First-principles data

Within HSE06 on r²SCAN geometries, an O atom (bonded to 3 In and 1 Zn; 2.73 Å from the defect) at an O vacancy (charge +2; the missing O was bonded to 2 In and 2 Zn; nearest metals Zn at 2.2 Å, In at 2.4 Å, In at 2.4 Å, Ga at 3.0 Å and Zn at 3.5 Å) in a-InGaZnO₄ (remark: such values missed their lab check; a learned potential made the glass; includes a lasting rearrangement of the glass) is found to have an oxygen-17 quadrupolar coupling C_Q of 5.14 MHz. Within HSE06 on r²SCAN geometries, an O atom (bonded to 4 In at 2.09 to 2.26 Å) in amorphous indium gallium zinc oxide with an atomic ratio of In:Ga:Zn = 10:1:1 (quenched sample no. 2, free of defects) (remark: such values missed their lab check; a learned potential made the glass) is found to have an oxygen-17 quadrupolar coupling C_Q of 1.23 MHz. Within r²SCAN, an O atom (bonded to 3 Ga; 3.10 Å from the defect) at an O vacancy (charge 0; the missing O was bonded to 3 Ga; nearest metals Ga at 1.5 Å, Ga at 1.7 Å, Ga at 2.5 Å, In at 3.0 Å and Ga at 3.3 Å) in amorphous indium-gallium oxide (1:1 In:Ga) (remark: such values missed their lab check; a learned potential made the glass) is found to have an oxygen-17 quadrupolar coupling C_Q of 6.60 MHz and an electric-field-gradient (EFG) asymmetry η of 0.55. An O atom (bonded to 4 In; 2.53 Å from the defect) at interstitial H (charge +1; as a hydroxyl; nearest metals In at 2.7 Å, In at 2.7 Å, In at 2.7 Å, In at 2.8 Å and In at 2.9 Å) in amorphous In2O3 was studied in HSE06 on r²SCAN geometries (remark: such values missed their lab check; a learned potential made the glass), where its oxygen-17 quadrupolar coupling C_Q equals 2.24 MHz.